DFT-PBEsol run on α-cristobalite SiO2(101) surface with 4.9 single silanol groups per nm², band of the rock of CH3 bonded to C (mixed with the wag of CH2 bonded to C and Si; one mode per cell) at the reacting site after the step O-H* + Si(nPr)(OMe)3 → O-Si(nPr)(OMe)2* + MeOH, A_cell = 1.6 nm² (remark: not checked against measurements; the product may have lower forms; rough, from few k-points) finished: in-plane infrared intensity Ix + Iy per cell = 3.1 km/mol